Simulation summary

rhombohedral Pb5Al6 (No. 167) | r²SCAN | crystallographic density Dx 6.700 g/cm³ | average nearest-neighbor distance 2.776 Å | lattice constant a 12.63 Å | c 12.89 Å | mean distance between the Pb site and its first-shell neighbors 2.873 Å
tetragonal Al2Ag2Sr (No. 129) | r²SCAN | crystallographic density Dx 5.398 g/cm³ | average nearest-neighbor distance 2.800 Å | lattice constant a 4.448 Å | c 11.11 Å | mean distance between the Al site and its first-shell neighbors 2.654 Å
trigonal Ta3NaRb2Se9 (No. 164) | r²SCAN | crystallographic density Dx 6.080 g/cm³ | average nearest-neighbor distance 2.753 Å | lattice constant a 7.196 Å | c 8.815 Å | avg. NN distance at the Se site (2 neighbors) 2.544 Å
hexagonal Fe5Ca (No. 191) | r²SCAN | crystallographic density Dx 5.744 g/cm³ | average nearest-neighbor distance 2.558 Å | lattice constant a 5.227 Å | c 3.901 Å | mean distance between the Fe site and its first-shell neighbors 2.515 Å
orthorhombic Cu3MnTe2Se2 (No. 35) | PBEsol | crystallographic density Dx 6.165 g/cm³ | average nearest-neighbor distance 2.395 Å | lattice constant a 7.823 Å | lattice parameter b 8.107 Å | c 5.594 Å | avg. NN distance at the Cu site (6 neighbors) 2.566 Å
EuMg5 (Cmmm) | PBEsol (remark: not the ground state) | crystallographic density Dx 3.033 g/cm³ | average nearest-neighbor distance 3.120 Å | lattice constant a 5.192 Å | lattice parameter b 11.19 Å | c 5.155 Å | shortest distance between magnesium and a neighbouring atom 3.056 Å; vs measured: EuMg5 (P63/mmc): density 2.7 g/cm³ (X-ray density, X-ray diffraction)
InSbP2O8 (C2/m) | HSE06 | crystallographic density Dx 3.845 g/cm³ | average nearest-neighbor distance 1.666 Å | lattice constant a 8.235 Å | lattice parameter b 5.187 Å | c 8.631 Å | conventional-cell β 92.01 °
YNaPb2S4 (P2/m) | HSE06 | crystallographic density Dx 5.574 g/cm³ | average nearest-neighbor distance 2.823 Å | lattice constant a 7.045 Å | lattice parameter b 4.087 Å | c 7.137 Å | conventional-cell β 108.4 °
tetragonal AgZrGe (No. 129) | r²SCAN | crystallographic density Dx 8.163 g/cm³ | average nearest-neighbor distance 2.739 Å | lattice constant a 3.903 Å | c 7.255 Å | avg. NN distance at the Ag site (12 neighbors) 2.916 Å
orthorhombic AgNaTe (No. 67) | PBEsol | crystallographic density Dx 4.676 g/cm³ | average nearest-neighbor distance 2.799 Å | lattice constant a 7.795 Å | lattice parameter b 9.478 Å | c 4.969 Å | avg. NN distance at the Te site (2 neighbors) 2.622 Å
rhombohedral In7P2AsSb4 (No. 160) | r²SCAN | crystallographic density Dx 5.380 g/cm³ | average nearest-neighbor distance 2.687 Å | lattice constant a 4.462 Å | c 76.66 Å | avg. NN distance at the In site (4 neighbors) 2.737 Å
monoclinic ordered GeS0.4Se0.2Te0.4 (No. 12) | r²SCAN | crystallographic density Dx 5.518 g/cm³ | average nearest-neighbor distance 2.746 Å | lattice constant a 13.32 Å | lattice parameter b 4.017 Å | c 9.811 Å | conventional-cell β 119.2 °
HgScAu (P-62m) | r²SCAN | crystallographic density Dx 12.26 g/cm³ | average nearest-neighbor distance 2.855 Å | lattice constant a 7.813 Å | c 3.401 Å | avg. NN distance at the Hg site (12 neighbors) 3.083 Å
InAlTeO2 (Cm) | rVV10 | crystallographic density Dx 5.137 g/cm³ | average nearest-neighbor distance 2.042 Å | lattice constant a 17.25 Å | lattice parameter b 3.611 Å | c 6.734 Å | conventional-cell β 111.7 °
tetragonal NbAlCN (No. 123) | PBEsol | crystallographic density Dx 6.037 g/cm³ | average nearest-neighbor distance 2.149 Å | lattice constant a 3.056 Å | c 4.299 Å | avg. NN distance at the Al site (6 neighbors) 2.157 Å
orthorhombic ordered V2NbMo0.5W0.5S8 (No. 38) | rVV10 | crystallographic density Dx 4.385 g/cm³ | average nearest-neighbor distance 2.420 Å | lattice constant a 12.15 Å | lattice parameter b 6.519 Å | c 11.30 Å | avg. NN distance at the S site (3 neighbors) 2.428 Å
rhombohedral Ta5Nb2 (No. 166) | r²SCAN | crystallographic density Dx 14.32 g/cm³ | average nearest-neighbor distance 2.843 Å | lattice constant a 4.674 Å | c 20.05 Å | avg. NN distance at the Ta site (8 neighbors) 2.864 Å
rhombohedral Ni3Mn3Fe (No. 160) | PBEsol | crystallographic density Dx 9.180 g/cm³ | average nearest-neighbor distance 2.391 Å | lattice constant a 2.434 Å | c 41.94 Å | avg. NN distance at the Mn site (12 neighbors) 2.426 Å
tetragonal MnPd6Fe (No. 123) | PBEsol | crystallographic density Dx 11.01 g/cm³ | average nearest-neighbor distance 2.699 Å | lattice constant a 3.836 Å | c 7.680 Å | avg. NN distance at the Mn site (12 neighbors) 2.727 Å
monoclinic FeCuP2 (No. 11) | PBEsol | crystallographic density Dx 6.208 g/cm³ | average nearest-neighbor distance 2.227 Å | lattice constant a 5.105 Å | lattice parameter b 3.385 Å | c 5.617 Å | conventional-cell β 91.43 °
rhombohedral tin (No. 166) | r²SCAN | crystallographic density Dx 7.255 g/cm³ | average nearest-neighbor distance 3.316 Å | lattice constant a 3.416 Å | c 24.20 Å | avg. NN distance at the Sn site (12 neighbors) 3.375 Å; vs measured: Sn (white (β), I41/amd): density 7.28 g/cm³ (298 K)
trigonal Ir2TeSeF2 (No. 156), P3m1 ordered phase, 25% dissimilar pairs | r2SCAN+rVV10 | crystallographic density Dx 9.934 g/cm³ | average nearest-neighbor distance 2.360 Å
monoclinic selenium(IV) oxide (No. 4) | r2SCAN+D3(BJ) | crystallographic density Dx 4.014 g/cm³ | average nearest-neighbor distance 1.691 Å | conventional-cell β 92.28 ° | avg. NN distance at the Se site (2 neighbors) 1.721 Å; vs measured: SeO2 (selenolite, P42/mbc): density 4.162 g/cm³
monoclinic Fe2ZrYCGe2 (No. 8) | r²SCAN | crystallographic density Dx 7.073 g/cm³ | average nearest-neighbor distance 2.134 Å | lattice constant a 10.44 Å | lattice parameter b 3.832 Å | c 6.659 Å | conventional-cell β 127.7 °